Computed values

AuHg3SO (Pmm2)
functional: rSCAN
remark: doubtful: it includes the strain energy of another functional's geometry
mixing enthalpy with respect to Pmma AuHg3O2 and Pmma AuHg3S2: 14.44 meV per atom